crystal  case  functional  remark  adsorption energy before reaction (negative if bound) [eV]  reaction energy (from the separated reactants to the separated products) [eV]  reaction energy (from the separated reactants to the adsorbed products, before desorption) [eV]  desorption energy of the gaseous product [eV]
α-cristobalite SiO2(101) slab with a surface concentration of 4.9 F atoms per nm²  ligand transfer F* + HfCl4 → Cl* + HfFCl3, which hands Cl to a top Si atom (originally bonded to 3 O and 1 F), 1.63 nm² supercell  rev-vdW-DF2//r²SCAN+rVV10  not checked against measurements  -0.31  0.27  -0.06  0.33